| compound | symmetry | case | method | surface energy [J/m²] |
|---|---|---|---|---|
| orthorhombic Pt<sub>2</sub>HfSi (100) surface | Cmcm | outermost layer Pt<sub>2</sub>HfSi, subsurface Pt<sub>2</sub>HfSi | r²SCAN | 2.16 |
| C11b Ti<sub>2</sub>Pd (103) surface | - | outermost layer Ti<sub>2</sub>Pd, subsurface Ti<sub>2</sub>Pd | r²SCAN | 1.92 |
| Heusler Co<sub>2</sub>TiSn (111) surface | - | outermost layer a half layer of Ti, subsurface Co | r²SCAN | 2.56 |
| tetragonal RbNaS (100) surface | P4/nmm | outermost layer RbNaS, subsurface RbNaS | r2SCAN+rVV10 | 0.49 |
| NiPt3B2 | C2/m | (010) surface, ending in NiPt3B2 over NiPt3B2 | r²SCAN | 1.81 |
| hexagonal Ba<sub>3</sub>Co(CN)<sub>3</sub> (11-20) surface | P6<sub>3</sub>/m | outermost layer N, subsurface Ba, CN and Ba | r²SCAN | 0.57 |
| orthorhombic La<sub>3</sub>Ga<sub>2</sub>Sn<sub>3</sub> (111) surface | Cmcm | outermost layer GaSn, subsurface LaSn | r²SCAN | 0.89 |
| cubic rhenium trioxide (111) surface | - | outermost layer a half layer of O, subsurface Re | r²SCAN | 0.87 |
| orthorhombic MgInBr<sub>3</sub> (100) surface | Pnma | outermost layer In, subsurface Br, Br, Mg, In, Br, Br and Mg | r2SCAN+rVV10 | 0.28 |
| cubic Y<sub>6</sub>In<sub>2</sub>O (110) surface | Fm-3m | outermost layer a half layer of Y, subsurface Y<sub>2</sub>In<sub>2</sub>O | r²SCAN | 1.09 |
| triclinic MgSnF<sub>4</sub> (111) surface | P-1 | outermost layer SnF, subsurface F | r²SCAN | 0.34 |
| monoclinic sodium yttrium oxide (24-1) surface | C2/c | outermost layer NaYO<sub>2</sub>, subsurface NaYO<sub>2</sub> | r²SCAN | 0.84 |
| triclinic CsH<sub>3</sub>P<sub>2</sub>O<sub>6</sub> (011) surface | P-1 | outermost layer 2 H, subsurface a half layer of O and O | r²SCAN | 0.26 |
| CdSn2As2 | R-3m | (10-11) surface, ending in half a plane of Cd over Sn | r2SCAN+rVV10 | 0.71 |
| monoclinic InGa<sub>2</sub>Sb<sub>3</sub> (010) surface | Cc | outermost layer InGaSb, subsurface Sb | r2SCAN+rVV10 | 0.63 |
| orthorhombic Ni(O<sub>2</sub>)<sub>2</sub>F<sub>2</sub> (100) surface | Pca2<sub>1</sub> | outermost layer O, subsurface O and O | r2SCAN+rVV10 | 0.10 |
| cubic copper palladium nitride (110) surface | Pm-3m | outermost layer a half layer of Cu, subsurface PdCuN | r²SCAN | 1.68 |
| orthorhombic K<sub>3</sub>NbS<sub>4</sub> (001) surface | Pnma | outermost layer S, subsurface 2 K | r2SCAN+rVV10 | 0.32 |
| spinel CoCr2O4 | Fd-3m | (110) surface, ending in half a plane of O over half a plane of Cr, half a plane of O and CoCrO2 | r2SCAN+U | 2.26 |
| cubic TiFeIrIn (110) surface | F-43m | outermost layer TiFeIrIn, subsurface TiFeIrIn | r²SCAN | 1.65 |
| tetragonal zinc aluminum telluride (100) surface | I-4 | outermost layer 2 Te, subsurface ZnAl<sub>2</sub> | r2SCAN+rVV10 | 0.57 |
| HoCo2In | Pmma, no. 51 | (001)-oriented surface, top layer In, then Ho | r²SCAN | 0.95 |
| monoclinic La<sub>5</sub>Rh<sub>2</sub> (100) surface | C2/c | outermost layer La, subsurface Rh | r²SCAN | 0.79 |
| monoclinic magnesium chromate (110) surface | C2/m | outermost layer a half layer of O, subsurface a half layer of O and Cr | r²SCAN | 0.42 |
| Sr3MgTa2O9 | P-3m1 | (01-12) surface, ending in half a plane of O over SrTaO | r²SCAN | 1.12 |
| Cs3Nb2Cl9 | P63/mmc | (10-11) surface, ending in Cl over Cs | r2SCAN+rVV10 | 0.25 |
| hexagonal Ba<sub>3</sub>CaRu<sub>2</sub>O<sub>9</sub> (10-10) surface | P6<sub>3</sub>/mmc | outermost layer 2 Ba (out of Ba<sub>2</sub>Ru<sub>2</sub>), subsurface 2 O, 2 O, 2 Ru (out of Ba<sub>2</sub>Ru<sub>2</sub>) and 4 O | r²SCAN | 1.16 |
| orthorhombic NbRhGe (100) surface | Pnma | outermost layer Nb, subsurface Rh | r²SCAN | 2.69 |
| hexagonal EuZnSi (10-10) surface | P6<sub>3</sub>/mmc | outermost layer a half layer of Eu, subsurface ZnSi | r²SCAN | 1.35 |
| tetragonal ZnIn<sub>2</sub>SnSb<sub>4</sub> (101) surface | I-42m | outermost layer a half layer of Zn, subsurface Sb | r2SCAN+rVV10 | 0.72 |
| Co(VO)2(PO4)2 | P21/c | (001) surface, ending in O (out of O2P) over O, V, O, OP (out of O2P) and O | r2SCAN+U | 1.34 |
| trigonal Ba<sub>2</sub>InRuO<sub>6</sub> (0001) surface | P-3m1 | outermost layer a half layer of In, subsurface 3 O | r²SCAN | 1.20 |